Within HISS, a (100) film of CaCo2Si2 (thickness t ≈ 10 Å) is found to have a density of states within about 0.2 eV of the Fermi level of 0.282 states/eV per atom.